DFT results

We ran r2SCAN on O solute atom at the [11̄0]-axis Σ11 symmetric tilt CSL boundary on the (113) plane of fcc Al (one impurity atom per 0.93 nm²) (remark: not checked against measurements) and found that its solute segregation energy at the fracture surface, lowest-energy site of both surfaces, relative to an interstitial site in bulk Al (negative means attraction to the surface) is -0.56 eV.